When the point defect B_N (next to 4 Nb and 2 Ti) in tetragonal TiNbCN (No. 119) (25% B-doped) is calculated with rev-vdW-DF2, the D(E) averaged from about 0.4 eV below to about 0.4 eV above EF is 0.332 states/eV per atom.

When the neutral point defect Sn_Si (site 6 of 9) in monoclinic ordered Sn0.1Si0.9 (No. 8) (in the silicon-rich limit, using a cell of 30 atoms) is calculated with SevenNet-0 (machine-learned potential), the formation energy E_f is -0.24 eV.